[DFT (r2SCAN)] Sr3MgGeN4 (No. 52): minimum germanium–nitrogen bond distance d_min = 1.90 Å, minimum magnesium–nitrogen bond distance d_min = 2.08 Å, minimum strontium–nitrogen bond distance d_min = 2.59 Å
[r²SCAN+rVV10] AgAlGeTe4 (I-4): heat capacity per unit mass at constant volume and 298 K = 0.232 J/(g K)